PtCo3V2 (C2) | SOGGA11 | heat of formation: -0.26 eV per atom
V3TiO8 (Pm), +2.4% shear deformation between [100] and [010] | r2SCAN meta-GGA | magnetic moment per atom: 0.25 Bohr magnetons per atom